Computed values

compound	case	functional	remark	E_vac(modified) − E_vac(unmodified), each relative to the potential deep in the slab [eV]
GaN(0001) having three Ga–OH and one Ga–H₂O per four top-layer Ga atoms, with 5.7 Ga–OH per nm² then converted to Ga–F	1.05 nm² cell	rev-vdW-DF2//r2SCAN+rVV10	the polar slab has an unscreened field; the starting surface has a lower form	1.01